[r²SCAN] indium gallium oxide (amorphous, 1 In per 2 Ga), Ga atom (neighbours O at 1.88, 1.90, 1.94, 1.97 and 2.19 Å; nearest metal In at 3.12 Å; 3.05 Å from the defect) at an O vacancy holding two H (charge +1; as two H on metals; the missing O was bonded to 1 In and 2 Ga; nearest metals Ga at 1.8 Å, In at 2.4 Å, In at 3.1 Å, Ga at 3.3 Å and Ga at 3.4 Å) (remark: a learned potential made the glass; this method's Ga and In couplings were 30 to 70% too small in two measured radicals; the isotropic part lacks core polarization; this form is never the stable one in HSE06): ⁶⁹Ga Fermi-contact hyperfine constant = -19.9 MHz, smallest-magnitude principal value of the ⁶⁹Ga hyperfine tensor = -16.6 MHz, gallium-69 principal hyperfine parameter A of intermediate magnitude = -20.9 MHz, principal ⁶⁹Ga hyperfine coupling constant of largest magnitude = -22.4 MHz
[r²SCAN] a-InGaZnO4 at a low density of 5.24 g/cm³, Ga atom (neighbours O at 1.84, 1.84 and 1.88 Å; nearest metal Zn at 3.04 Å; 1.84 Å from the defect) with the most spin in its sphere at an O vacancy holding one H (charge 0; as H on metal; the missing O was bonded to 1 Ga and 2 Zn; nearest metals Ga at 1.8 Å, Zn at 1.9 Å, Zn at 2.1 Å, Zn at 2.8 Å and Zn at 3.8 Å) (remark: not checked against measurements; a learned potential made the glass; it may ionize in a larger cell; this method's Ga and In couplings were 30 to 70% too small in two measured radicals; the isotropic part lacks core polarization; this form is never the stable one in HSE06): ⁶⁹Ga Fermi-contact hyperfine constant = 1338 MHz, smallest-magnitude principal value of the ⁶⁹Ga hyperfine tensor = 1290 MHz, gallium-69 principal hyperfine parameter A of intermediate magnitude = 1293 MHz, principal ⁶⁹Ga hyperfine coupling constant of largest magnitude = 1430 MHz
[HSE06 on r2SCAN geometries] amorphous In-Ga-Zn oxide (In:Ga:Zn = 1:4:1), Ga atom (neighbours O at 1.79, 1.85, 1.87 and 2.00 Å; nearest metal Ga at 2.91 Å; 3.93 Å from the defect) at an O vacancy (charge +1; the missing O was bonded to 3 Ga; nearest metals Ga at 1.7 Å, Ga at 1.9 Å, Ga at 2.6 Å, Zn at 3.4 Å and Ga at 3.4 Å) (remark: not checked against measurements; a learned potential made the glass; this method's Ga and In couplings were 30 to 70% too small in two measured radicals; the isotropic part lacks core polarization; this form is never the stable one in HSE06): ⁶⁹Ga Fermi-contact hyperfine constant = -22.1 MHz, smallest-magnitude principal value of the ⁶⁹Ga hyperfine tensor = -21.6 MHz, gallium-69 principal hyperfine parameter A of intermediate magnitude = -21.7 MHz, principal ⁶⁹Ga hyperfine coupling constant of largest magnitude = -22.9 MHz
[LAK on r2SCAN geometries] amorphous Ga2O3, Ga atom (neighbours O at 1.86, 1.87, 1.88 and 1.88 Å; nearest metal Ga at 3.18 Å; 4.46 Å from the defect) at an O vacancy (charge +1; the missing O was bonded to 3 Ga; nearest metals Ga at 1.7 Å, Ga at 2.0 Å, Ga at 2.8 Å, Ga at 3.1 Å and Ga at 3.4 Å) (remark: not checked against measurements; a learned potential made the glass; it may ionize in a larger cell; the isotropic part lacks core polarization; this form is never the stable one in HSE06): ⁶⁹Ga Fermi-contact hyperfine constant = 116 MHz, smallest-magnitude principal value of the ⁶⁹Ga hyperfine tensor = 114 MHz, gallium-69 principal hyperfine parameter A of intermediate magnitude = 114 MHz, principal ⁶⁹Ga hyperfine coupling constant of largest magnitude = 119 MHz
[LAK on r2SCAN geometries] gallium zinc oxide (amorphous, 2 Ga per 1 Zn), Ga atom (neighbours O at 1.76, 1.88 and 1.89 Å; nearest metal Ga at 2.88 Å; 1.39 Å from the defect) with the most spin in its sphere at an O vacancy (charge +1; the missing O was bonded to 2 Ga and 1 Zn; nearest metals Ga at 1.4 Å, Ga at 1.8 Å, Zn at 2.6 Å, Ga at 3.5 Å and Zn at 3.6 Å) (remark: not checked against measurements; a learned potential made the glass; the isotropic part lacks core polarization; this form is never the stable one in HSE06): ⁶⁹Ga Fermi-contact hyperfine constant = 959 MHz, smallest-magnitude principal value of the ⁶⁹Ga hyperfine tensor = 897 MHz, gallium-69 principal hyperfine parameter A of intermediate magnitude = 899 MHz, principal ⁶⁹Ga hyperfine coupling constant of largest magnitude = 1080 MHz
[LAK on r2SCAN geometries] amorphous Ga-Zn oxide (Ga:Zn = 5:1), Ga atom (neighbours O at 1.84, 1.86, 1.87 and 1.89 Å; nearest metal Ga at 3.00 Å; 4.53 Å from the defect) at an O vacancy holding one H (charge 0; as H on metal; the missing O was bonded to 3 Ga; nearest metals Ga at 1.7 Å, Ga at 2.2 Å, Ga at 2.4 Å, Ga at 3.1 Å and Zn at 3.5 Å) (remark: not checked against measurements; a learned potential made the glass; the isotropic part lacks core polarization; this form is never the stable one in HSE06): ⁶⁹Ga Fermi-contact hyperfine constant = 91.0 MHz, smallest-magnitude principal value of the ⁶⁹Ga hyperfine tensor = 87.0 MHz, gallium-69 principal hyperfine parameter A of intermediate magnitude = 88.0 MHz, principal ⁶⁹Ga hyperfine coupling constant of largest magnitude = 98.0 MHz
[LAK on r2SCAN geometries] amorphous In-Ga-Zn-O (In:Ga:Zn = 1:3:2), Ga atom (neighbours O at 1.82, 1.83 and 1.90 Å; H at 1.63 Å; nearest metal In at 3.04 Å; 1.63 Å from the defect) at an O vacancy holding one H (charge 0; as H on metal; the missing O was bonded to 2 In and 1 Ga; nearest metals In at 1.7 Å, In at 2.0 Å, Ga at 2.2 Å, Zn at 3.4 Å and Zn at 3.5 Å) (remark: not checked against measurements; a learned potential made the glass; the isotropic part lacks core polarization; this form is never the stable one in HSE06): ⁶⁹Ga Fermi-contact hyperfine constant = 153 MHz, smallest-magnitude principal value of the ⁶⁹Ga hyperfine tensor = 138 MHz, gallium-69 principal hyperfine parameter A of intermediate magnitude = 139 MHz, principal ⁶⁹Ga hyperfine coupling constant of largest magnitude = 182 MHz
[HSE06 on r2SCAN geometries] gallium zinc oxide (amorphous, 1 Ga per 1 Zn), Ga atom (neighbours O at 1.83, 1.83, 1.90 and 1.90 Å; nearest metal Zn at 3.07 Å; 7.18 Å from the defect) at an O vacancy holding one H (charge 0; as H on metal; the missing O was bonded to 1 Ga and 3 Zn; nearest metals Zn at 2.0 Å, Zn at 2.0 Å, Ga at 2.0 Å, Zn at 2.1 Å and Zn at 3.6 Å) (remark: not checked against measurements; a learned potential made the glass; this method's Ga and In couplings were 30 to 70% too small in two measured radicals; the isotropic part lacks core polarization; this form is never the stable one in HSE06): ⁶⁹Ga Fermi-contact hyperfine constant = 87.0 MHz, smallest-magnitude principal value of the ⁶⁹Ga hyperfine tensor = 83.0 MHz, gallium-69 principal hyperfine parameter A of intermediate magnitude = 83.0 MHz, principal ⁶⁹Ga hyperfine coupling constant of largest magnitude = 95.0 MHz
[r²SCAN] amorphous In-Ga-Zn-O (In:Ga:Zn = 2:3:1), Ga atom (neighbours O at 1.78, 1.80, 1.91 and 1.93 Å; nearest metal Ga at 2.95 Å; 4.72 Å from the defect) at an O vacancy (charge +1; the missing O was bonded to 1 In and 2 Ga; nearest metals Ga at 1.7 Å, In at 2.1 Å, Ga at 2.6 Å, Ga at 2.6 Å and Ga at 3.4 Å) (remark: not checked against measurements; a learned potential made the glass; this method's Ga and In couplings were 30 to 70% too small in two measured radicals; the isotropic part lacks core polarization; this form is never the stable one in HSE06): ⁶⁹Ga Fermi-contact hyperfine constant = 79.9 MHz, smallest-magnitude principal value of the ⁶⁹Ga hyperfine tensor = 76.5 MHz, gallium-69 principal hyperfine parameter A of intermediate magnitude = 77.0 MHz, principal ⁶⁹Ga hyperfine coupling constant of largest magnitude = 86.0 MHz
[HSE06 on r2SCAN geometries] amorphous In-Ga-Zn-O (In:Ga:Zn = 1:2:1), Ga atom (neighbours O at 1.83, 1.86 and 1.86 Å; nearest metal In at 2.98 Å; 1.68 Å from the defect) at an O vacancy (charge +1; the missing O was bonded to 1 In and 2 Ga; nearest metals Ga at 1.7 Å, In at 1.8 Å, Ga at 2.8 Å, Zn at 3.3 Å and Ga at 3.4 Å) (remark: not checked against measurements; a learned potential made the glass; this method's Ga and In couplings were 30 to 70% too small in two measured radicals; the isotropic part lacks core polarization; this form is never the stable one in HSE06): ⁶⁹Ga Fermi-contact hyperfine constant = 1141 MHz, smallest-magnitude principal value of the ⁶⁹Ga hyperfine tensor = 1083 MHz, gallium-69 principal hyperfine parameter A of intermediate magnitude = 1085 MHz, principal ⁶⁹Ga hyperfine coupling constant of largest magnitude = 1254 MHz
[r²SCAN] amorphous In-Ga oxide (In:Ga = 1:5), Ga atom (neighbours O at 1.88, 1.92, 1.93, 1.96 and 2.04 Å; nearest metal Ga at 2.87 Å; 5.18 Å from the defect) at interstitial H (charge 0; as a hydroxyl; nearest metals Ga at 2.1 Å, Ga at 2.4 Å, In at 2.7 Å, Ga at 2.7 Å and Ga at 3.3 Å) (remark: not checked against measurements; a learned potential made the glass; this method's Ga and In couplings were 30 to 70% too small in two measured radicals; the isotropic part lacks core polarization; this form is never the stable one in HSE06): ⁶⁹Ga Fermi-contact hyperfine constant = 92.9 MHz, smallest-magnitude principal value of the ⁶⁹Ga hyperfine tensor = 89.8 MHz, gallium-69 principal hyperfine parameter A of intermediate magnitude = 90.2 MHz, principal ⁶⁹Ga hyperfine coupling constant of largest magnitude = 98.7 MHz
[LAK on r2SCAN geometries] amorphous In-Ga-Zn-O (In:Ga:Zn = 1:3:6), Ga atom (neighbours O at 1.83, 1.84 and 1.88 Å; nearest metal Ga at 2.78 Å; 1.69 Å from the defect) with the most spin in its sphere at an O vacancy (charge +1; the missing O was bonded to 2 Ga and 1 Zn; nearest metals Ga at 1.7 Å, Ga at 1.8 Å, Zn at 2.6 Å, Zn at 3.2 Å and Ga at 3.3 Å) (remark: not checked against measurements; a learned potential made the glass; the isotropic part lacks core polarization; this form is never the stable one in HSE06): ⁶⁹Ga Fermi-contact hyperfine constant = 820 MHz, smallest-magnitude principal value of the ⁶⁹Ga hyperfine tensor = 756 MHz, gallium-69 principal hyperfine parameter A of intermediate magnitude = 759 MHz, principal ⁶⁹Ga hyperfine coupling constant of largest magnitude = 944 MHz
[HSE06 on r2SCAN geometries] amorphous In-Ga-Zn oxide (In:Ga:Zn = 3:2:1), Ga atom (neighbours O at 1.82, 1.82 and 1.87 Å; nearest metal In at 3.20 Å; 1.78 Å from the defect) with the most spin in its sphere at an O vacancy (charge +1; the missing O was bonded to 1 In and 2 Ga; nearest metals Ga at 1.8 Å, Ga at 2.1 Å, In at 2.6 Å, Ga at 3.3 Å and Zn at 3.6 Å) (remark: not checked against measurements; a learned potential made the glass; it may ionize in a larger cell; this method's Ga and In couplings were 30 to 70% too small in two measured radicals; the isotropic part lacks core polarization; this form is never the stable one in HSE06): ⁶⁹Ga Fermi-contact hyperfine constant = 1682 MHz, smallest-magnitude principal value of the ⁶⁹Ga hyperfine tensor = 1620 MHz, gallium-69 principal hyperfine parameter A of intermediate magnitude = 1621 MHz, principal ⁶⁹Ga hyperfine coupling constant of largest magnitude = 1805 MHz